| crystal | functional | remark | result |
|---|---|---|---|
| single N-for-O substitution in an amorphous oxide with cation composition In:Ga:Zn = 3:1:2 | HSE06 | a learned potential made the glass; not checked against measurements, and a related check on crystals missed; the sites that gave a value needn't be typical | site-to-site standard deviation of the oxygen vacancy filling energy (from ½N2, charge 0 → -1, EF at the conduction band minimum) 0.35 eV; site-to-site standard deviation of the oxygen vacancy filling energy (from ½N2, charge +2 → -1, EF at the conduction band minimum) 0.97 eV |
| substitutional Cl on the O site in amorphous Ga-Zn-O (Ga:Zn = 1:5) | DD-PBE0 | a learned potential made the glass; not checked against measurements | site-to-site standard deviation of the oxygen vacancy filling energy (from ½Cl2, charge 0 → +1, EF at the conduction band minimum) 0.60 eV; site-to-site standard deviation of the oxygen vacancy filling energy (from ½Cl2, charge +2 → +1, EF at the conduction band minimum) 0.61 eV |
| single F-for-O substitution in an amorphous oxide with cation composition In:Ga:Zn = 10:1:1 | HSE06 | a learned potential made the glass; not checked against measurements | site-to-site standard deviation of the oxygen vacancy filling energy (from ½F2, charge +2 → +1, EF at the conduction band minimum) 0.37 eV |
| single F-for-O substitution in an amorphous oxide with cation composition In:Ga:Zn = 3:2:1 | r2SCAN | a learned potential made the glass; not checked against measurements | site-to-site standard deviation of the oxygen vacancy filling energy (from ½F2, charge 0 → +1, EF at the conduction band minimum) 0.31 eV; site-to-site standard deviation of the oxygen vacancy filling energy (from ½F2, charge +2 → +1, EF at the conduction band minimum) 0.34 eV |
| substitutional N on the O site in amorphous In-Ga-O (In:Ga = 3:1) | HISS | a learned potential made the glass; not checked against measurements, and a related check on crystals missed; the sites that gave a value needn't be typical | site-to-site standard deviation of the oxygen vacancy filling energy (from ½N2, charge 0 → -1, EF at the conduction band minimum) 0.50 eV |
| amorphous Ga2O3 with one O atom replaced by N | HSE06 | a learned potential made the glass; not checked against measurements, and a related check on crystals missed | site-to-site standard deviation of the oxygen vacancy filling energy (from ½N2, charge 0 → -1, EF at the conduction band minimum) 0.49 eV; site-to-site standard deviation of the oxygen vacancy filling energy (from ½N2, charge +2 → -1, EF at the conduction band minimum) 0.79 eV |
| N on O's site in amorphous InGaZnO4 of low density (5.53 g/cm³) | r2SCAN | a learned potential made the glass; not checked against measurements, and a related check on crystals missed; the sites that gave a value needn't be typical | site-to-site standard deviation of the oxygen vacancy filling energy (from ½N2, charge 0 → -1, EF at the conduction band minimum) 0.57 eV; site-to-site standard deviation of the oxygen vacancy filling energy (from ½N2, charge +2 → -1, EF at the conduction band minimum) 0.80 eV |
| Cl on O's site in amorphous In-Ga-Zn oxide (In:Ga:Zn = 3:1:1) | r2SCAN | a learned potential made the glass; not checked against measurements | site-to-site standard deviation of the oxygen vacancy filling energy (from ½Cl2, charge 0 → +1, EF at the conduction band minimum) 0.60 eV; site-to-site standard deviation of the oxygen vacancy filling energy (from ½Cl2, charge +2 → +1, EF at the conduction band minimum) 0.53 eV |
| N on O's site in amorphous In-Ga-Zn oxide (In:Ga:Zn = 4:1:1) | DD-PBE0 | a learned potential made the glass; not checked against measurements, and a related check on crystals missed; the sites that gave a value needn't be typical | site-to-site standard deviation of the oxygen vacancy filling energy (from ½N2, charge +2 → -1, EF at the conduction band minimum) 0.58 eV |
| N on O's site in amorphous In-Zn oxide (In:Zn = 5:1) | DD-PBE0 | a learned potential made the glass; not checked against measurements, and a related check on crystals missed; the sites that gave a value needn't be typical | site-to-site standard deviation of the oxygen vacancy filling energy (from ½N2, charge +2 → -1, EF at the conduction band minimum) 0.55 eV; site-to-site standard deviation of the oxygen vacancy filling energy (from ½N2, charge 0 → -1, EF at the conduction band minimum) 0.75 eV |
| Cl on O's site in amorphous In-Ga-Zn oxide (In:Ga:Zn = 5:1:3) | DD-PBE0 | a learned potential made the glass; not checked against measurements; the sites that gave a value needn't be typical | site-to-site standard deviation of the oxygen vacancy filling energy (from ½Cl2, charge 0 → +1, EF at the conduction band minimum) 0.53 eV; site-to-site standard deviation of the oxygen vacancy filling energy (from ½Cl2, charge +2 → +1, EF at the conduction band minimum) 0.88 eV |
| amorphous In2O3 with one O atom replaced by Cl | HISS | a learned potential made the glass; not checked against measurements; the sites that gave a value needn't be typical | site-to-site standard deviation of the oxygen vacancy filling energy (from ½Cl2, charge 0 → +1, EF at the conduction band minimum) 0.33 eV; site-to-site standard deviation of the oxygen vacancy filling energy (from ½Cl2, charge +2 → +1, EF at the conduction band minimum) 0.25 eV |
| single F-for-O substitution in an amorphous oxide with cation composition In:Ga:Zn = 4:2:3 | DD-PBE0 | a learned potential made the glass; not checked against measurements | site-to-site standard deviation of the oxygen vacancy filling energy (from ½F2, charge 0 → +1, EF at the conduction band minimum) 0.30 eV |
| single F-for-O substitution in an amorphous oxide with cation composition In:Ga:Zn = 1:3:2 | r2SCAN | a learned potential made the glass; not checked against measurements | site-to-site standard deviation of the oxygen vacancy filling energy (from ½F2, charge 0 → +1, EF at the conduction band minimum) 0.30 eV; site-to-site standard deviation of the oxygen vacancy filling energy (from ½F2, charge +2 → +1, EF at the conduction band minimum) 0.64 eV |
| single Cl-for-O substitution in an amorphous oxide with cation composition In:Ga:Zn = 1:2:1 | HSE06 | a learned potential made the glass; not checked against measurements; the sites that gave a value needn't be typical | site-to-site standard deviation of the oxygen vacancy filling energy (from ½Cl2, charge 0 → +1, EF at the conduction band minimum) 0.61 eV; site-to-site standard deviation of the oxygen vacancy filling energy (from ½Cl2, charge +2 → +1, EF at the conduction band minimum) 0.54 eV |
| single N-for-O substitution in an amorphous oxide with cation composition In:Ga:Zn = 1:1:2 | HSE06 (relaxed in HSE06) | a learned potential made the glass; not checked against measurements, and a related check on crystals missed | site-to-site standard deviation of the oxygen vacancy filling energy (from ½N2, charge 0 → -1, EF at the conduction band minimum) 0.51 eV; site-to-site standard deviation of the oxygen vacancy filling energy (from ½N2, charge +2 → -1, EF at the conduction band minimum) 0.58 eV |
| single Cl-for-O substitution in an amorphous oxide with cation composition In:Ga:Zn = 1:1:4 | HSE06 | a learned potential made the glass; not checked against measurements; the sites that gave a value needn't be typical | site-to-site standard deviation of the oxygen vacancy filling energy (from ½Cl2, charge 0 → +1, EF at the conduction band minimum) 0.12 eV; site-to-site standard deviation of the oxygen vacancy filling energy (from ½Cl2, charge +2 → +1, EF at the conduction band minimum) 0.27 eV |
| Cl on O's site in amorphous In-Ga oxide (In:Ga = 1:2) | HISS | a learned potential made the glass; not checked against measurements | site-to-site standard deviation of the oxygen vacancy filling energy (from ½Cl2, charge 0 → +1, EF at the conduction band minimum) 0.95 eV; site-to-site standard deviation of the oxygen vacancy filling energy (from ½Cl2, charge +2 → +1, EF at the conduction band minimum) 0.89 eV |
| N on O's site in amorphous In-Zn oxide (In:Zn = 2:1) | HSE06 (relaxed in HSE06) | a learned potential made the glass; not checked against measurements, and a related check on crystals missed | site-to-site standard deviation of the oxygen vacancy filling energy (from ½N2, charge +2 → -1, EF at the conduction band minimum) 0.92 eV |
| single N-for-O substitution in an amorphous oxide with cation composition In:Ga:Zn = 5:1:6 | DD-PBE0 | a learned potential made the glass; not checked against measurements, and a related check on crystals missed | site-to-site standard deviation of the oxygen vacancy filling energy (from ½N2, charge 0 → -1, EF at the conduction band minimum) 0.36 eV; site-to-site standard deviation of the oxygen vacancy filling energy (from ½N2, charge +2 → -1, EF at the conduction band minimum) 0.60 eV |
| single F-for-O substitution in an amorphous oxide with cation composition In:Ga:Zn = 1:4:1 | HSE06 | a learned potential made the glass; not checked against measurements | site-to-site standard deviation of the oxygen vacancy filling energy (from ½F2, charge 0 → +1, EF at the conduction band minimum) 0.48 eV; site-to-site standard deviation of the oxygen vacancy filling energy (from ½F2, charge +2 → +1, EF at the conduction band minimum) 0.54 eV |